Calculated properties

[HSE06] intermetallic Y3Pt2Au3 (P31m), neutral Au self-interstitial, 24-atom supercell: density of electronic states g(E) within roughly 0.4 eV on either side of the Fermi level = 0.444 states/eV per atom
[HSE06] intermetallic Mg5Pd (P31m), neutral vacant Mg site (next to 10 Mg and 2 Pd), 72-atom supercell: density of electronic states g(E) within roughly 0.4 eV on either side of the Fermi level = 0.344 states/eV per atom
[HISS] In6Se3S5 (R3m), Pb substituting for In (next to 4 S), 1 in 12: density of electronic states g(E) within roughly 0.4 eV on either side of the Fermi level = 0.236 states/eV per atom
[HISS] intermetallic Sr4GaBi (C2/c), Ge substitutional on Bi, on 1 of 4 sublattice sites: density of electronic states g(E) within roughly 0.4 eV on either side of the Fermi level = 0.502 states/eV per atom
[r²SCAN+D3(BJ)] palladium niobium selenide PdNb2Se6 (C2/m), neutral vacant Se site (site 1 of 3), 45-atom supercell: density of electronic states g(E) within roughly 0.4 eV on either side of the Fermi level = 0.263 states/eV per atom
[r²SCAN+SOC] BaIr2BP (I4mm), C substituting for B, 1 in 5: density of electronic states g(E) within roughly 0.4 eV on either side of the Fermi level = 0.250 states/eV per atom
[SOGGA] Ti2AgAuZn4 (P4/mmm): density of electronic states g(E) within roughly 0.4 eV on either side of the Fermi level = 0.886 states/eV per atom
[HSE06] In3AlN2As2 (Cm), Sn substitutional on In (next to 1 N), on 1 of 12 sublattice sites: density of electronic states g(E) within roughly 0.4 eV on either side of the Fermi level = 0.070 states/eV per atom
[HSE06] intermetallic La2Au4InGa3 (P-4m2), neutral La self-interstitial, 30-atom supercell: density of electronic states g(E) within roughly 0.4 eV on either side of the Fermi level = 0.371 states/eV per atom
[r2SCAN] PtPd9Sn2 (P4/mmm), Sb substituting for Sn, 1 in 8: density of electronic states g(E) within roughly 0.4 eV on either side of the Fermi level = 0.839 states/eV per atom
[optB86b-vdW] Sc3FeAg2 (Cmmm): density of electronic states g(E) within roughly 0.4 eV on either side of the Fermi level = 0.804 states/eV per atom
[HSEsol] intermetallic Pd13Tl9 (P-3m1), neutral vacant Pd site (site 4 of 4), 44-atom supercell: density of electronic states g(E) within roughly 0.4 eV on either side of the Fermi level = 0.289 states/eV per atom
[r²SCAN+SOC] intermetallic Ba2Ir3AgSn4 (C222): density of electronic states g(E) within roughly 0.4 eV on either side of the Fermi level = 0.657 states/eV per atom
[BLYP] D019 MoCo3, Sb substitutional on Co, on 1 of 18 sublattice sites: density of electronic states g(E) within roughly 0.4 eV on either side of the Fermi level = 1.102 states/eV per atom, spin polarisation near the Fermi level = 0.13 %, M_tot per cell = 1.465 Bohr magnetons, max. atomic spin moment ms = 0.213 Bohr magnetons
[r2SCAN] Ti4C3S (P63/mmc), F substitutional on C (site 2 of 2), x_F = 5.56%: density of electronic states g(E) within roughly 0.4 eV on either side of the Fermi level = 0.335 states/eV per atom
[rVV10] 4Hb-TaSe2 (P63/mmc), Au substituting for Ta (site 1 of 2), 25% Au: density of electronic states g(E) within roughly 0.4 eV on either side of the Fermi level = 0.694 states/eV per atom
[LDA] TiAgZn6 (P4/mmm), Zr substituting for Ti, 1 in 4: density of electronic states g(E) within roughly 0.4 eV on either side of the Fermi level = 0.357 states/eV per atom
[HSE06] khatyrkite (Al2Cu), Ir substitutional on Cu, x_Ir = 12.5%: density of electronic states g(E) within roughly 0.4 eV on either side of the Fermi level = 0.293 states/eV per atom
[r2SCAN] nickel gallium silicide Ni2GaSi (P4/mmm), Pd substitutional on Ni, on 1 of 16 sublattice sites: density of electronic states g(E) within roughly 0.4 eV on either side of the Fermi level = 0.250 states/eV per atom
[optB88-vdW] titanium tantalum germanide Ti2TaGe (P4/mmm): density of electronic states g(E) within roughly 0.4 eV on either side of the Fermi level = 0.851 states/eV per atom
[r2SCAN] intermetallic Sc6AlSn (P4/mmm), Pb substitutional on Sn, on 1 of 4 sublattice sites: density of electronic states g(E) within roughly 0.4 eV on either side of the Fermi level = 1.434 states/eV per atom
[HSE06] intermetallic Ni2Cu3 (C2/m): density of electronic states g(E) within roughly 0.4 eV on either side of the Fermi level = 0.280 states/eV per atom, spin polarisation near the Fermi level = -21.29 %, max. atomic spin moment ms = 0.870 Bohr magnetons
[HSE06] intermetallic V3Pd2 (I4/mmm), Ta substitutional on vanadium (13-fold site), on 1 of 15 sublattice sites: density of electronic states g(E) within roughly 0.4 eV on either side of the Fermi level = 0.595 states/eV per atom
[r2SCAN] lanthanum cobalt copper carbide LaCo3CuC (P6/mmm), N substitutional on C, on 1 of 6 sublattice sites: density of electronic states g(E) within roughly 0.4 eV on either side of the Fermi level = 0.690 states/eV per atom